alpha-aluminium oxide (R3̄c), chromium substitutional on aluminum (CrAl), charge -1, spin 2, about C1 symmetry, nucleus: Al with 6 O at 1.85 to 1.99 Å, 3.47 Å from the atom with the most spin
functional: HSE
²⁷Al C_Q: -5.88 MHz
quadrupole asymmetry parameter: 0.24
spin-up minus spin-down electron count in the atom's Voronoi cell: 0.003 electrons
spin-up minus spin-down s occupation in the atom's PAW sphere: 0.001 electrons
integrated p spin density inside the atomic PAW sphere: 0.001 electrons
d contribution to the site's PAW-sphere spin magnetisation: 0.001 electrons

2H-MoSe2 (P63/mmc) with S on 6.25% of the Se sites (2.0×10²¹ cm⁻³), bulk layered crystal, periodic array of neutral dopants, at the undoped r2SCAN+rVV10 lattice, no spin-orbit coupling
functional: HSE06 on r2SCAN+rVV10 geometries
remark: not checked against measurements
separation above the conduction band edge of the valley at 0.25 of the way from K to H, undoped host: 0.171 eV
doping-induced change in the energy of the conduction valley at 0.25 of the way along K→H relative to the CBM: -0.053 eV
energy depth of the K valence valley under the valence band edge, undoped host: 0.274 eV
Δ(E_VBM − E_K) of the valence valley at K on doping: 0.034 eV

zinc-blende gallium(III) arsenide, platinum substitutional on gallium (PtGa), charge 0, spin 3/2, about Td symmetry, nucleus: As with 4 Ga at 2.45 to 2.46 Å, 6.18 Å from the atom with the most spin, mean of 12 alike
functional: PBEsol on HSE06 geometries
remark: the ground state is unsure
⁷⁵As nuclear quadrupole coupling constant: 5.74 MHz
spin-up minus spin-down electron count in the atom's Voronoi cell: 0.033 electrons

Ti (titanium) (P6₃/mmc), vacancy-mediated iron diffusion, replacing titanium, with a titanium-site vacancy as its partner
functional: RPBE on r2SCAN geometries
remark: the same calculation in r2SCAN missed its lab check on differences between solutes; a lower path may be missing
activation energy for diffusion including vacancy formation, thermal equilibrium vacancies: 2.65 eV
activation energy of diffusion at a fixed vacancy concentration: 0.56 eV

SiH₃(ads) → SiH₂(ads) + H(ads) on the Pt(111) surface
functional: RPBE//rev-vdW-DF2
remark: the saddle is mainly another motion than the bond's breaking
activation energy (E_a) relative to the adsorbed reactant state: 0.03 eV

SiHI₂ adsorbed on the Ru/Si-terminated (110) facet of RuSi with CsCl-type structure at an Cl precoverage of 7.2 per nm², 0.97 nm² surface supercell
functional: rev-vdW-DF2
remark: this method missed its lab check on clean surfaces; the layer rearranges into a higher form than its reference, and a lower one may exist
reaction energy to form it from the gases HI, SiH₄ and H₂: -2.03 eV
adsorption energy difference from the bare surface (positive if weaker): 1.47 eV

gas-phase reaction TiCl3(OMe) → TiCl2(OMe) + Cl
functional: a collision-limit estimate on ωB97M(2)//PBE0-D3(BJ)
remark: not checked against measurements
log10 of the upper limit to the high-pressure-limit rate constant (s⁻¹) at 200 °C: -25.6
log10 of the upper limit to the high-pressure-limit rate constant (s⁻¹) at 300 °C: -18.1
log10 of the upper limit to the high-pressure-limit rate constant (s⁻¹) at 400 °C: -12.8

CH₂CHCH(CH₂)O(ads) → CH₂CHCHCH₂(ads) + O(ads) on the Rh(100) surface
functional: rev-vdW-DF2
remark: this method missed its lab check
activation energy (E_a) relative to the adsorbed reactant state: 0.65 eV